DFT results

compound  space group  theory  remark  net moment [μB per atom]
SrSnO  No. 129  r²SCAN  -  0.0
LaMnFeCrN4  P32  r²SCAN  -  0.2
NdNi2SbO6  No. 62  r2SCAN+U+rVV10  4f moments left out  0.0
Pd4P  No. 6  r²SCAN  -  0.0
Ga2WN4  No. 148  r²SCAN  -  0.0
Cu2Sn2O5  No. 1  r2SCAN+rVV10  -  0.0
TiCrSi2  No. 65  r²SCAN  -  0.0
SrAgAl  No. 63  r²SCAN  -  0.0
SnGeO  No. 63  r2SCAN+rVV10  -  0.0
HfZnP  No. 166  r2SCAN+rVV10  -  0.0
Nb4B  No. 125  r²SCAN  -  0.0
LiYS2  No. 122  r²SCAN  -  0.0
HfV2O5  Cmc21  r2SCAN+U  -  0.0
Bi3S5  No. 11  r2SCAN+rVV10  -  0.0
MoSn3As6  P21  r2SCAN+rVV10  -  0.0
TiCu3Au2  No. 139  r²SCAN  -  0.0